crystal  case  theory  remark  energy of the transition state less that on the clean surface, both relative to the gas [eV]
the reaction SiH3N(CH3)2* → SiH2N(CH3)2* + H* on Si-terminated NiSi2(111) precovered with 1.7 PF3 per nm²  1.15 nm² cell  optB88-vdW//rev-vdW-DF2  the same calculation in rev-vdW-DF2 missed its lab check on clean surfaces' barriers; the barrier may be too high, as the path starts above the reactants' lowest state; the saddle has no imaginary mode on a rigid slab  -0.17
the reaction Cu(P(CH3)3)(Cp)* → Cu(P(CH3)3)* + (Cp)* on Al-terminated θ-CuAl2(001) precovered with 3.3 (Cp) per nm²  1.83 nm² cell  rev-vdW-DF2  this method missed its lab check on clean surfaces' barriers; the barrier may be far too high, as the path may not begin at the reactant's lowest pose; the surface itself rearranges; the layer rearranges into a higher form than its reference, and a lower one may exist; the search may have missed a lower arrangement of the layer; it binds differently on the clean surface  1.51
the reaction SiHCl3* → SiCl3* + H* on Ni/Si-terminated NiSi(111) precovered with 1.9 acac per nm²  1.54 nm² cell, acac: acetylacetonate  rev-vdW-DF2  this method missed its lab check on clean surfaces' barriers; the clean surface's cell may differ in width  0.05
decomposition of surface-bound N2O to surface-bound N2 and O on Ir(111) already carrying 9.7 O adatoms per nm²  surface cell area 1.03 nm²  optB88-vdW//rev-vdW-DF2  the same calculation in rev-vdW-DF2 missed its lab check on clean surfaces' barriers; the layer rearranges into a higher form than its reference, and a lower one may exist; the search may have missed a lower arrangement of the layer; it binds differently on the clean surface  1.08
reaction Rh(EtCp)(CO)2* → Rh(cyclo[C(CHCH3)CHCHCHCH])(CO)2* + H* on Rh(111) precovered with 1.3 (EtCp) per nm²  surface cell area 1.57 nm²  rev-vdW-DF2  this method missed its lab check on clean surfaces' barriers; the clean surface's value is doubtful  -0.02
reaction Ru(dmbd)(CO)3* + O* → Ru(CH3C(CH)C(CH2)CH3)(CO)3* + OH* on Ru(10-15) precovered with 5.9 O per nm²  1.69 nm² cell, dmbd: 2,3-dimethylbutadiene  rev-vdW-DF2  this method missed its lab check on clean surfaces' barriers; the layer rearranges into a higher form than its reference, and a lower one may exist; the search may have missed a lower arrangement of the layer; the clean surface was searched harder than the layer; only an estimate, as no saddle converged; it binds differently on the clean surface; the clean surface's cell may differ in width  2.55
reaction Ru(tmm)(CO)3* → Ru(CO)3* + tmm* on Al-terminated RuAl(100) precovered with 5.0 C2H5 per nm²  1.61 nm² cell, tmm: trimethylenemethane  optB88-vdW//rev-vdW-DF2  the same calculation in rev-vdW-DF2 missed its lab check on clean surfaces' barriers; DFT didn't follow the whole path; it binds differently on the clean surface; the clean surface's value is doubtful  2.56
Si3H8(ad) → SiH3SiHSiH3(ad) + H(ad) on Co/Si-terminated CoSi(100) precovered with 8.5 × 10¹⁴ Cl atoms/cm²  surface cell area 1.17 nm²  rev-vdW-DF2  this method missed its lab check on clean surfaces' barriers; the surface itself rearranges; the layer rearranges into a higher form than its reference, and a lower one may exist; the barrier may be too low, as DFT didn't follow the whole path; it binds differently on the clean surface; the clean surface's value is doubtful  4.14
Si3H8* → SiH3SiH2* + SiH3* on Si/NbSi2(10-12) (Si-terminated substrate, 13.7 added Si/nm²)  surface cell area 1.53 nm²  rev-vdW-DF2  this method missed its lab check on clean surfaces' barriers; the layer has a lower arrangement that the search missed; it binds differently on the clean surface; the clean surface's value is doubtful  1.79
step Mo(CH2CHCH2)4* + O* → Mo(CH2CHCH2)3(CH2CHCH)* + OH* on Mo(110) with a preadsorbed O coverage of 9.1 nm⁻²  surface cell area 1.75 nm²  RPBE//rev-vdW-DF2  it binds differently on the clean surface; the clean surface's cell may differ in width  1.78
reaction Ni(Me-amd)2* → Ni(CH3NC(CH3)NCH2)(Me-amd)* + H* on Al/Ni-terminated NiAl(110) precovered with 7.3 CH3 per nm²  1.64 nm² cell, Me-amd: N,N'-dimethylacetamidinate  r²SCAN+rVV10//rev-vdW-DF2  the same calculation in rev-vdW-DF2 missed its lab check on clean surfaces' barriers; the barrier may be far too high, as the path may not begin at the reactant's lowest pose; the surface itself rearranges; the layer rearranges into a higher form than its reference, and a lower one may exist; the clean surface was searched harder than the layer; it binds differently on the clean surface  2.69
splitting of surface-bound Al(CH3)2Cl into adsorbed Al(CH3)2 and one chlorine adatom on the aluminum-terminated (110) face of Al3Ti precovered with 6.4 iodine atoms per square nanometer  surface cell area 1.4 nm²  RPBE//rev-vdW-DF2  the layer has a lower arrangement that the search missed; the saddle has no imaginary mode on a rigid slab; the surface itself rearranges; counts from the reactant's rearranged layer; the top may be too high, as its layer is in a higher form than the reactant's; it binds differently on the clean surface; the clean surface's value is doubtful  1.75